First-principles data

Crystal & System & Functional & Remark & Binding energy (positive if bound) relative to interstitial H 5.1 Å into the GaN (Fermi level at the VBM of GaN) [eV] & Binding energy (positive if bound) relative to interstitial H 5.1 Å into the GaN (Fermi level at mid-gap of GaN) [eV] & Binding energy (positive if bound) relative to interstitial H 5.1 Å into the GaN (Fermi level at the CBM of GaN) [eV] \\
\hline
an N dangling bond (backed by three Ga) with added H near the interface of Al2O3 on GaN(0001) & 1.3 Å into the GaN from interface 2, the N face, (000-1), of GaN against Al2O3 & r²SCAN & one site in one model; a lower structure may be missing; not checked against measurements & 2.24 & 3.06 & 2.84 \\